Calculated properties

Tetrakis(tert-butoxo)hafnium adsorbed on bare Ru(0001) (1.57 nm² cell) was studied in transition-state theory on r2SCAN+rVV10, where its Arrhenius activation energy Ea,des for desorption of the intact molecule, T = 250 °C equals 2.95 eV, its log10(A_des / s⁻¹) for molecular desorption at 250 °C equals 22.7, its log10(k_des/s⁻¹) for molecular desorption at 150 °C equals -12.5, its log10(k_des/s⁻¹) for molecular desorption at 250 °C equals -5.8, its log10(k_des/s⁻¹) for molecular desorption at 350 °C equals -1.2 and its log10(k_des/s⁻¹) for molecular desorption at 450 °C equals 2.0.
Within transition-state theory on r2SCAN+rVV10, bis(ethylbenzene)molybdenum adsorbed on a full inhibitor layer of ethanol (bound by EtOH → C2H5O* + ½ H2; 6.7 per nm²) on bare W(110) surface (1.48 nm² cell) (remark: not checked against measurements; with estimated vibrations) is found to have an Arrhenius activation energy Ea,des for desorption of the intact molecule, T = 250 °C of 0.61 eV, a log10(A_des / s⁻¹) for molecular desorption at 250 °C of 18.4, a log10(k_des/s⁻¹) for molecular desorption at 150 °C of 11.1 and a log10(k_des/s⁻¹) for molecular desorption at 250 °C of 12.5.
Bis(ethylcyclopentadienyl)ruthenium adsorbed on a full inhibitor layer of acetylacetone (enol) (bound by Hacac + NH2* → C5H7O2* + NH3; 3.4 per nm²), less one molecule per cell, on amorphous Si₃N₄ with 4.3 NH₂ and 4.3 NH per 100 Å² of surface (1.16 nm² cell) was studied in transition-state theory on rev-vdW-DF2//r2SCAN+rVV10 (remark: not checked against measurements; one patch of a glass that a learned potential made; the slab has a lower form; with estimated vibrations), where its Arrhenius activation energy Ea,des for desorption of the intact molecule, T = 250 °C equals 0.64 eV, its log10(k_des/s⁻¹) for molecular desorption at 150 °C equals 10.6, its log10(k_des/s⁻¹) for molecular desorption at 250 °C equals 12.1 and its log10(k_des/s⁻¹) for molecular desorption at 350 °C equals 13.0.
TiCl4 adsorbed on bare Co(0001) surface (0.84 nm² cell) was studied in transition-state theory on rev-vdW-DF2//r2SCAN+rVV10 (remark: this method missed its lab check on desorption), where its Arrhenius activation energy Ea,des for desorption of the intact molecule, T = 250 °C equals 2.25 eV, its log10(k_des/s⁻¹) for molecular desorption at 150 °C equals -9.8, its log10(k_des/s⁻¹) for molecular desorption at 250 °C equals -4.7, its log10(k_des/s⁻¹) for molecular desorption at 350 °C equals -1.2 and its log10(k_des/s⁻¹) for molecular desorption at 450 °C equals 1.3.
Within transition-state theory on r2SCAN+rVV10, bis(tert-butylimido)bis(dimethylamido)molybdenum adsorbed on a full inhibitor layer of acetylacetone (enol) (bound by Hacac → C5H7O2* + ½ H2; 3.4 per nm²), less one molecule per cell, on bare TiN(100) (1.78 nm² cell) (remark: not checked against measurements; with estimated vibrations) is found to have an Arrhenius activation energy Ea,des for desorption of the intact molecule, T = 250 °C of 0.72 eV, a log10(A_des / s⁻¹) for molecular desorption at 250 °C of 19.7, a log10(k_des/s⁻¹) for molecular desorption at 150 °C of 11.1 and a log10(k_des/s⁻¹) for molecular desorption at 250 °C of 12.7.
Tricarbonyl(trimethylenemethane)ruthenium adsorbed on a full inhibitor layer of butylphosphonic acid (bound by BuPO3H2 + OH* → PC4H10O3* + H2O; 3.3 per nm²) on amorphous HfO₂ with 6.7 OH/nm² (1.19 nm² cell) was studied in transition-state theory on ωB97M-V//r2SCAN+rVV10 (remark: not checked against measurements; one patch of a glass that a learned potential made; with estimated vibrations), where its Arrhenius activation energy Ea,des for desorption of the intact molecule, T = 250 °C equals 0.52 eV, its log10(k_des/s⁻¹) for molecular desorption at 150 °C equals 11.3 and its log10(k_des/s⁻¹) for molecular desorption at 250 °C equals 12.5.
Within transition-state theory on rev-vdW-DF2//r2SCAN+rVV10, HfCl4 adsorbed on a full inhibitor layer of aniline (bound by aniline + OH* → C6H6N* + H2O; 2.7 per nm²) on amorphous MoO3 with 4.1 OH per nm² (a model of molybdenum's native oxide) (1.46 nm² cell) (remark: not checked against measurements; one patch of a glass that a learned potential made; with estimated vibrations) is found to have an Arrhenius activation energy Ea,des for desorption of the intact molecule, T = 250 °C of 1.03 eV, a log10(k_des/s⁻¹) for molecular desorption at 150 °C of 5.5, a log10(k_des/s⁻¹) for molecular desorption at 250 °C of 7.9 and a log10(k_des/s⁻¹) for molecular desorption at 350 °C of 9.5.
Within transition-state theory on r2SCAN+rVV10, tetrakis(dimethylamido)hafnium adsorbed on a full inhibitor layer of trimethoxy(propyl)silane (bound by Si(nPr)(OMe)3 + H* → SiC5H13O2* + CH4O; 2.0 per nm²), less one molecule per cell, on amorphous TiO₂ with 4.1 OH/nm² (1.46 nm² cell) (remark: not checked against measurements; one patch of a glass that a learned potential made; with estimated vibrations) is found to have an Arrhenius activation energy Ea,des for desorption of the intact molecule, T = 250 °C of 0.80 eV, a log10(A_des / s⁻¹) for molecular desorption at 250 °C of 19.1, a log10(k_des/s⁻¹) for molecular desorption at 150 °C of 9.5, a log10(k_des/s⁻¹) for molecular desorption at 250 °C of 11.4 and a log10(k_des/s⁻¹) for molecular desorption at 350 °C of 12.6.